A15 triniobium germanide, neutral niobium vacancy (V_Nb), 32-atom supercell | DFT-PBE (remark: doubtful) | DOS near EF (about ±0.4 eV): 0.952 states/eV per atom
tetragonal strontium titanium niobium oxide (Sr2TiNbO6) (I4/m), substitutional yttrium impurity at the strontium site (Y_Sr), with 12.5% yttrium | BLYP | DOS near EF (about ±0.4 eV): 0.262 states/eV per atom
orthorhombic hafnium niobium nitride (Hf3Nb5N8) (Amm2) | DFT-PBEsol | DOS near EF (about ±0.4 eV): 0.312 states/eV per atom
hexagonal Al2CuSiN4 (P-6m2), neutral aluminum antisite on the silicon site (Al_Si), 32-atom supercell | DFT-PBEsol | DOS near EF (about ±0.4 eV): 0.228 states/eV per atom
TaNb2MoAl12 (Pmmm) | DFT-r2SCAN | DOS near EF (about ±0.4 eV): 0.230 states/eV per atom
niobium(IV) sulfide, neutral sulfur vacancy (V_S) in a sheet, 36-atom supercell | DFT-PBE | DOS near EF (about ±0.4 eV): 0.399 states/eV per atom
hexagonal molybdenum mononitride (P6_3/mmc) | PW91 | DOS near EF (about ±0.4 eV): 0.395 states/eV per atom
cubic Li2AgAl intermetallic (F-43m), neutral silver antisite on the aluminum site (Ag_Al), 32-atom supercell | DFT-PBEsol | DOS near EF (about ±0.4 eV): 0.324 states/eV per atom
ζ′-SnAu5, neutral tin antisite on the gold site (Sn_Au) (next to 9 Au and 3 Sn), 24-atom supercell | DFT-r2SCAN (remark: doubtful) | DOS near EF (about ±0.4 eV): 0.280 states/eV per atom
rocksalt cadmium monoxide | DFT (LDA) | DOS near EF (about ±0.4 eV): 0.287 states/eV per atom | polycrystalline shear modulus in the Voigt-Reuss-Hill approximation: 59.23 GPa | Young's modulus (Voigt–Reuss–Hill average): 158.7 GPa | C11: 260.5 GPa | C12: 117.8 GPa | C44: 52.30 GPa
cubic titanium aluminum thallium nitride (Ti6AlTlN2) (Fm-3m) | LAK (remark: doubtful) | DOS near EF (about ±0.4 eV): 1.014 states/eV per atom
trigonal Al3InN3As (P3m1), biaxially strained by +3% in the ordered crystal's own (0001) plane | DFT-PBEsol | DOS near EF (about ±0.4 eV): 0.095 states/eV per atom
vanadium aluminium carbide MAX phase (P6_3/mmc), substitutional molybdenum impurity at the vanadium site (Mo_V), on 1 of 16 sublattice sites | DFT-r2SCAN | DOS near EF (about ±0.4 eV): 0.527 states/eV per atom
Hg-1223 (Cu3Ca2Ba2HgO8), neutral calcium vacancy (V_Ca), 32-atom supercell | DFT-PBE | DOS near EF (about ±0.4 eV): 0.319 states/eV per atom
orthorhombic niobium molybdenum sulfide (NbMo3S8) (Pmm2) | DFT (LDA) | DOS near EF (about ±0.4 eV): 0.237 states/eV per atom
hexagonal scandium chromium carbide (ScCrC2) (P6_3/mmc), substitutional oxygen impurity at the carbon site (O_C), on 1 of 16 sublattice sites | DFT-PBEsol | DOS near EF (about ±0.4 eV): 0.498 states/eV per atom | spin polarization around the Fermi energy: 6.15 % | total spin magnetic moment of the cell: 2.736 μ_B | largest atomic spin magnetic moment: 1.016 μ_B